First-principles data

[r2SCAN+rVV10] BiEu₂BaNa₃Sb₂ (Amm2): Eu-site μ_spin magnitude (incl. SOC) = 6.94 μB
[DFT (r2SCAN)] TaAm₂ScO₇ (Imma): Am-site μ_spin magnitude (incl. SOC) = 5.20 μB, total spin magnetic moment with spin-orbit coupling = 11.70 μB per formula unit
[r2SCAN+rVV10] PuAg₃Br₇ (Cm): Pu-site μ_spin magnitude (incl. SOC) = 3.88 μB
[DFT (r2SCAN)] Li2NpZr2S6 (C2/m): Np-site μ_spin magnitude (incl. SOC) = 3.29 μB